formula	system	functional	remark	result
amorphous In-Ga-Zn oxide (In:Ga:Zn = 1:4:1)	H atom (neighbours Ga at 1.54 Å (which has 3 O); nearest O at 2.52 and 2.63 Å) at an O vacancy with one H 4.3 Å away (charge 0; as H on metal; the missing O was bonded to 3 Ga; the metals nearest to the vacant site are Ga at 1.7 Å, Zn at 2.0 Å, In at 2.1 Å, Ga at 3.1 Å and Zn at 3.4 Å)	r2SCAN	a learned potential made the glass; this form is never the stable one in HSE06	s-projected atomic spin population (PAW sphere) 0.001 electrons
a-InGaZnO (In:Ga:Zn = 1:3:2)	H atom (neighbours Ga at 1.69 Å (which has 3 O), Ga at 1.73 Å (3 O); nearest O at 2.63 and 2.64 Å) at an O vacancy holding one H (charge 0; as H on metal; the missing O was bonded to 1 In and 2 Ga; nearest metals Ga at 1.8 Å, Ga at 2.0 Å, In at 2.4 Å, Zn at 3.3 Å and In at 3.6 Å)	HSE06 on r²SCAN geometries	a learned potential made the glass; this form is never the stable one in HSE06	s-projected atomic spin population (PAW sphere) 0.004 electrons
underdense amorphous InGaZnO₄ of density 5.53 g/cm³	O atom (neighbours Zn at 1.94 Å (which has 4 O), Zn at 1.97 Å (2 O), Ga at 1.97 Å (4 O), In at 2.15 Å (5 O); 3.28 Å from the defect) at an O vacancy holding one H (charge 0; as H on metal; the missing O was bonded to 1 In and 2 Zn; nearest metals Zn at 1.5 Å, Zn at 2.2 Å, In at 2.3 Å, Ga at 3.0 Å and Zn at 3.4 Å)	r2SCAN	a learned potential made the glass; it may ionize in a larger cell; this form is never the stable one in HSE06	s-projected atomic spin population (PAW sphere) 0.004 electrons; on-site p spin magnetisation within the PAW radius 0.033 electrons
amorphous indium-gallium oxide (1:2 In:Ga)	O atom (neighbours Ga at 1.85 Å (which has 4 O), Ga at 1.89 Å (4 O), Ga at 1.99 Å (4 O); 2.43 Å from the defect) at an O vacancy holding one H (charge 0; as H on metal; the missing O was bonded to 3 Ga; nearest metals Ga at 1.6 Å, Ga at 1.9 Å, Ga at 2.3 Å, In at 3.3 Å and In at 3.7 Å)	HSE06 on r²SCAN geometries	a learned potential made the glass; it may ionize in a larger cell; this form is never the stable one in HSE06	s-projected atomic spin population (PAW sphere) 0.010 electrons; on-site p spin magnetisation within the PAW radius 0.034 electrons